Simulation summary

Compound, Space group, Case, Method, Remark, Result
hafnon (hafnium(IV) silicate), -, W at the Si position, G₀W₀@r²SCAN + r²SCAN relaxation energies, "spin-orbit coupling matters here, and is left out; less sure for a partly filled d or f shell; the host's gap may be too narrow; not converged with the cell's size; not checked against measurements", E(+1/+2) - E_VBM 3.73 eV
Si2CN4, Aea2, Ti on C's site, HSE06, less sure for a partly filled d or f shell; the carriers may be the host's own; a charge may not be stable; the host's gap may be too narrow; this method missed its lab check, E(-2/0) - E_VBM 4.30 eV; E_CBM - E(-2/0) 1.48 eV; E(-3/-2) - E_VBM 5.02 eV; E_CBM - E(-3/-2) 0.76 eV
alpha-gallium mononitride, -, "Fe at the Ga position paired with interstitial N, ground-state structure at each charge state q", HSE06, not checked against measurements, "E(0/+1) - E_VBM 1.59 eV; d(ET − EV)/dp, +1/0 level -9 meV/GPa; d(EC − ET)/dp, +1/0 level 47 meV/GPa"
"one Ge interstitial in hydrogenated amorphous silicon carbide, a-SiC:H, at 42% H", -, "ground-state site in each structural model, averaged over models", PBEsol on r²SCAN geometries, "not checked against measurements; the glass is a bond-switching model; charge or spin leaves the guest in some cells; a charge between them is left out, as it didn't stay on the guest; inside a band", E(0/+2) - E_VBM -0.11 eV
cubic diindium trioxide, -, "Ru at the In position, on In bonded to 6 O at 2.18 Å on average, magnetization 3 μB per cell at charge +2 and 2 μB per cell at charge +1", HISS, this method missed its lab check, E(+1/+2) - E_VBM 1.53 eV; E_CBM - E(+1/+2) 2.02 eV
ordered In₀.₂₅Al₀.₇₅As, "P4̄3m, cubic", "Pb at the Al position, alloy with an ordered atomic arrangement", G₀W₀@r²SCAN + r²SCAN relaxation energies, "spin-orbit coupling matters here, and is left out; not converged with the cell's size; not checked against measurements", E(0/+1) - E_VBM 1.48 eV; E(-1/0) - E_VBM 1.87 eV
3R-MoS2, R3m, Pt on Mo's site, HSE06, "spin-orbit coupling matters here, and is left out; less sure for a partly filled d or f shell", E(-1/0) - E_VBM 0.53 eV; E_CBM - E(-1/0) 0.76 eV
orthorhombic diantimony triselenide, -, N at an interstitial site, HSE06, a lower state may be missing; this method missed its lab check, E(+1/+3) - E_VBM 0.33 eV; E_CBM - E(+1/+3) 1.11 eV; E(-1/+1) - E_VBM 0.44 eV; E_CBM - E(-1/+1) 1.01 eV; E(-3/-1) - E_VBM 1.08 eV; E_CBM - E(-3/-1) 0.37 eV
wurtzite AlN, P63mc, "C on Al's site, net spin 1 μB at charge -2 and 0 μB at charge -3, in a metastable form at charge -3", DD-r²SCAN, it has rearranged away from the named sites; one charge is never the lowest (negative U), E(-3/-2) - E_VBM 5.69 eV; E_CBM - E(-3/-2) 0.95 eV
α-Al2O3, R-3c, "Ca on Al's site next to Hf on Al's site, in its lowest form at each charge", r2SCAN, not checked against measurements, "E(0/+1) - E_VBM 0.11 eV; d(ET − EV)/dp, +1/0 level -4 meV/GPa; d(EC − ET)/dp, +1/0 level 54 meV/GPa"
elemental silicon-I, -, "substitutional As impurity paired with Cl at an interstitial site, total magnetization (μB): 1 for q = +1, 0 for q = 0, metastable minimum for q = +1", HSE06, it has rearranged away from the named sites; one charge is never the lowest (negative U), E(0/+1) - E_VBM 0.18 eV; E_CBM - E(0/+1) 0.96 eV
ordered AlSb₀.₇₅As₀.₂₅, "P4̄3m, cubic", "Pt at the Al position, alloy with an ordered atomic arrangement", G₀W₀@r²SCAN + r²SCAN+rVV10 relaxation energies, "spin-orbit coupling matters here, and is left out; less sure for a partly filled d or f shell; not converged with the cell's size; not checked against measurements", E(0/+1) - E_VBM 0.47 eV
diamond (carbon), -, "Be–vacancy pair, spin state with total moment 2 μB for defect charge -2 and 1 μB for defect charge -3", DD-r²SCAN, an unsure charge correction, E(-3/-2) - E_VBM 5.09 eV; E_CBM - E(-3/-2) 0.49 eV
orthorhombic tritantalum pentanitride, -, "Pt at the Ta position, 8f position, CN = 6 (N), average neighbour distance 2.09 Å", r²SCAN with HSE06 band edges, "spin-orbit coupling matters here, and is left out; less sure for a partly filled d or f shell", E(-1/+3) - E_VBM 0.93 eV; E_CBM - E(-1/+3) 1.34 eV
extra Au atom in organosilicate glass (SiCOH) whose bridges are one-quarter CH₂, -, "ground-state site in each structural model, averaged over models", PBEsol on r²SCAN geometries, not checked against measurements; the glass is a bond-switching model, E(-1/+1) - E_VBM 2.08 eV
rhombohedral barium metatitanate, -, Pd at an interstitial site, HSE06, a lower state may be missing; less sure for a partly filled d or f shell; the host's gap is unsure; this method missed its lab check, E(0/+2) - E_VBM 3.09 eV; E_CBM - E(0/+2) 1.07 eV